Calculated properties

| Crystal | Symmetry | Case | Functional | Remark | Result |
|---|---|---|---|---|---|
| ordered W0.25Mo0.75Se2 | P-6m2, hexagonal | valence-band holes | r2SCAN+SOC | The undoped crystal's own electrons and holes change the coefficient by 10 μV/K or more up to 10¹⁸ per cm³ at 900 K, and the second set's often at heavier doping and lower temperature too. Those values hang on the gap, and on giving electrons and holes the same relaxation time. r2SCAN usually makes a gap too narrow | maximum power factor divided by relaxation time at 600 K with a Seebeck coefficient magnitude of at least 100 μV/K 12 ×10¹⁰ W/(m K² s) |
| BaMgAsF | P4/nmm, tetragonal | - | r2SCAN+SOC | - | Seebeck coefficient S (undoped, DOS scattering, 900 K) -971 μV K⁻¹ |
| IrGa2 | Cmcm | - | r2SCAN+SOC | The undoped crystal's own electrons and holes change the coefficient by 10 μV/K or more up to 10²¹ per cm³ at 300 K, up to 10²¹ at 600 K and up to 10²¹ at 900 K, and the second set's often at heavier doping and lower temperature too. Those values hang on the overlap, and on giving electrons and holes the same relaxation time. HSE06 gives these bands no gap | undoped Seebeck coefficient at 900 K 3 μV K⁻¹ |
| FeCuGe | P4/nmm | - | r2SCAN+SOC | - | MAE per unit volume -0.057 MJ/m³; magneto-crystalline anisotropy energy E_MCA -0.014 meV per magnetic atom |
| ZrSi2(010) on an AlN(11-20) substrate | - | - | r2SCAN+rVV10 | this method failed a lab check: work of separation | work of separation (WoS) 2.88 J m⁻² |
| Ba3(VO)2(PO4)4 | P-1 | interstitial O | r2SCAN with HSE06 band edges | - | trap level E_t − E_v (2+/+) 0.37 eV |
| Sr6ON2F3 | C2/m, monoclinic | - | HSE06 hybrid DFT | - | calculated smallest direct band-gap energy E_g,dir 1.37 eV |
| Nb2S9 | P-1, triclinic | - | HSE06+SOC | - | intrinsic carrier conc. (T = 900 K) 2.2e+15 cm⁻³ |
| C18H16N2O | P-1, triclinic | - | r2SCAN+rVV10 shifted to the HSE06 gap | - | V_d 8.1 |
| K2EuCuCl6 | P-1, triclinic | - | r2SCAN+U+rVV10 | - | mean Bader charge on potassium atoms 0.88 e; mean Bader charge on europium atoms 1.83 e; mean Bader charge on copper atoms 0.88 e; mean Bader charge on chlorine atoms -0.75 e |
| Sr2AlSbTe5 | Cmc21, orthorhombic | - | r2SCAN+rVV10 | - | per-axis rms displacement of Sr atoms from equilibrium at 0 K 0.049 Å; per-axis rms displacement of Al atoms from equilibrium at 0 K 0.055 Å; per-axis rms displacement of Sb atoms from equilibrium at 0 K 0.042 Å; per-axis rms displacement of Te atoms from equilibrium at 0 K 0.042 Å |
| NiAuSe4 | P2/m | - | r2SCAN+SOC | - | orbital magnetic moment of nickel with spins along [1 0 −0.64] 0.050 Bohr magnetons; orbital magnetic moment of gold with spins along [1 0 −0.64] 0.007 Bohr magnetons |
| Mg5Ir | C2/m, monoclinic | - | r2SCAN meta-GGA | - | principal EFG component V_zz at the Ir site 6.53 ×10²¹ V/m²; asymmetry parameter η of the Ir EFG tensor 0.70; magnitude of C_Q(Ir) 129 MHz; highest NQR transition frequency for Ir 69.5 MHz |
| La2RhIr3 | R-3m | - | r2SCAN meta-GGA | - | principal EFG component V_zz at the Ir site -25.1 ×10²¹ V/m²; asymmetry parameter η of the Ir EFG tensor 0.13; magnitude of C_Q(Ir) 495 MHz; highest NQR transition frequency for Ir 248 MHz |
| Y4SiSb2 | I-42d | - | r2SCAN+rVV10 | - | magnitude of C_Q(Sb) 112 MHz; highest NQR transition frequency for Sb 30.5 MHz |
| CoRh | Pmma, orthorhombic | - | r2SCAN+SOC | - | MAE per unit volume 0.47 MJ/m³; magneto-crystalline anisotropy energy E_MCA 0.074 meV per magnetic atom; magnetocrystalline anisotropy field μ₀H_A 0.88 T; magnetic hardness parameter 0.57; theoretical (BH)_max 358 kJ/m³ |
| Zr3Pt2AuZn3 | P-62m, hexagonal | - | r2SCAN meta-GGA | - | principal EFG component V_zz at the Pt site 38.0 ×10²¹ V/m²; asymmetry parameter η of the Pt EFG tensor 0.00 |
| CoIrSi | Pnma, orthorhombic | - | r2SCAN+SOC | - | MAE per unit volume 0.54 MJ/m³; magneto-crystalline anisotropy energy E_MCA 0.12 meV per magnetic atom; magnetocrystalline anisotropy field μ₀H_A 3.1 T; magnetic hardness parameter 1.86; theoretical (BH)_max 39 kJ/m³ |
| Mg2ZnO3 | Cmc21 | interstitial O | r2SCAN with HSE06 band edges | further charges may be stable | full width at half maximum of the emission band at 300 K for hole capture at charge -2 0.55 eV |
| CsV4S8 | C2, monoclinic | - | r2SCAN meta-GGA | - | saturation magnetization 0.17 T |
| Sr2Pt3AuZn4 | P-4m2, tetragonal | - | r2SCAN meta-GGA | - | magnitude of C_Q(Au) 328 MHz; highest NQR transition frequency for Au 164 MHz |
| Ca3AuIn3Si2 | P-62m, hexagonal | Mössbauer signal from 197Au nuclei | r2SCAN meta-GGA | - | nuclear quadrupole splitting of Au 0.11 mm/s; principal EFG component V_zz at the Au site 1.01 ×10²¹ V/m²; asymmetry parameter η of the Au EFG tensor 0.00 |
| SrLa2Ru | R-3m | - | r2SCAN meta-GGA | - | net spin moment 0.00 μB/atom |
| KPuO2(CO3) | P63/mmc | at 300 K | r2SCAN meta-GGA | - | frequency at 90% cumulative lattice thermal conductivity 277 cm-1 |